Computed values

r2SCAN predicts that the (Si_{Al}–H_{i}) defect complex in rhombohedral perovskite LaAlO3 (remark: Si_Al–H_i(+2) is lower with its parts further apart) has a binding energy (positive if they attract) (Si_Al(+1) + H_i(+1) → Si_Al–H_i(+2)) of -0.28 eV.